Calculated properties

crystal	space group	system	functional	ionization potential [eV]
ZnLi2Si (0001)	P6_3/mmc, hexagonal	d_slab = 4.1 Å	r2SCAN+D3(BJ)	1.91
MgPb4Se5	C2/m	(100) surface, 12.2 Å film	WC	4.37
SnLaSbO6 (11-20)	P312, trigonal	d_slab = 5.3 Å	DFT-r2SCAN	7.29
PdNa2Se2 (100)	Cmc2_1, orthorhombic	d_slab = 3.7 Å	DFT-HSE06	4.58
Cd4PbTe5 (100)	Imm2, orthorhombic	d_slab = 9.2 Å	DFT (LDA)	5.20
BiLaO2Se (010)	P2_1/m, monoclinic	d_slab = 8.1 Å	HSEsol+SOC	4.83
HfSSe	C2/m, monoclinic	freestanding sheet, number of layers: 5	DFT (LDA)	5.98
NaAgN2O4	Fdd2	(100) surface, 9.6 Å film	DFT-PBEsol	5.65
Al2In2NP3 (11-20)	P3m1, trigonal	d_slab = 7.7 Å	HSE12s	5.87
RbBrF6 (11-20)	R-3m, rhombohedral	d_slab = 7.8 Å	DFT-PBEsol	8.51
AlLiP2S6	C2/c, monoclinic	freestanding sheet, number of layers: 2	HSE06+D3	7.10
MnRb2I6 (111)	Fm-3m, cubic	d_slab = 6.4 Å	DFT-PBEsol	5.41
Zr2SSe3	Pmn2_1, orthorhombic	freestanding sheet, number of layers: 1	mBEEF	6.29
Na2TlAs	P21/m	(010) surface, 6.8 Å film	DFT (LDA)	3.52
Ba2Se3	P-1	(001) surface, 6.5 Å film	GAM	3.82
Cs2SeCl6 (110)	Fm-3m, cubic	d_slab = 10.9 Å	MS0	6.81